Simulation summary

At the evGW0@r2SCAN level, CuCNSe (space group R3m) shows a calculated minimum direct band gap of 3.200 eV.
At the HSE06 level, Mg7Se2Te5 (space group R3m) shows a calculated minimum direct band gap of 2.711 eV and a m_h* (harmonic average over directions) of 0.581 m0.
At the evGW0@r2SCAN level, ordered Ge0.5Si2.5N4 (space group F-43m) (at 4 gigapascals) shows a calculated minimum direct band gap of 5.249 eV.
According to DD-RSH-CAM, Al2SSe2 (space group Cm) (on the lattice of Ga2SSe2) has a calculated minimum direct band gap of 2.791 eV.
According to DSH+SOC, CuC2NH2Br (space group P-1) (-2.4% biaxial strain in the (010) plane) has a calculated minimum direct band gap of 3.803 eV.
According to HSE06, RbMgSbI6 (space group P312) has a calculated minimum direct band gap of 3.192 eV.
According to M08-SO, CsKS (space group P42/mmc) (in the CsRbS lattice) has a calculated minimum direct band gap of 3.771 eV.
At the HSE06+D3(BJ) level, PbCdBr2I2 (space group C2/m) shows a calculated minimum direct band gap of 3.672 eV.
At the SCAN0 level, Rb2NaIrO6 (space group Fm-3m) shows a calculated minimum direct band gap of 2.046 eV and a median of the optical transition energies of 3.653 eV.
According to HSE06, Ge2Si (space group Imm2) (-1.5% [001] uniaxial strain) has a calculated minimum direct band gap of 1.626 eV.
According to rev-vdW-DF2, ScAuO2 (space group R-3m) ((0001) in-plane biaxial strain of +3%) has a calculated minimum direct band gap of 2.017 eV.
According to HSE06+D3(BJ), ZnSiN2 (space group R3m) has a calculated minimum direct band gap of 2.095 eV.